Calculated properties

formula; symmetry; functional; result; expt.
ThSe; Pm-3m; r2SCAN meta-GGA; "modulus of rigidity (G) 53.9 GPa; Young's modulus 137 GPa; Poisson's ratio 0.27; mass density 10.5 g cm⁻³; bulk modulus B 100 GPa; A^U 0.60"; "bulk modulus 149 GPa (8-coordinate, high-pressure phase); ThSe (NaCl type, Fm-3m): density 10.18 g/cm³ (X-ray density, X-ray diffraction)"
KGdNb6Cl18; R3; r2SCAN+rVV10; E_form -1.8 eV atom⁻¹; -
NiRh4Zn5; P4/mmm; r2SCAN meta-GGA; ρλ along the worst axis 18.2 ×10⁻¹⁶ Ω m²; -
Sr3YZn4; P4/mmm; r2SCAN meta-GGA; "yttrium 4d occupation number per atom 2.7; centroid of the occupied Y 4d PDOS (EF = 0) -1.58 eV; zinc 3d occupation number per atom 10; centroid of the occupied Zn 3d PDOS (EF = 0) -7.21 eV"; -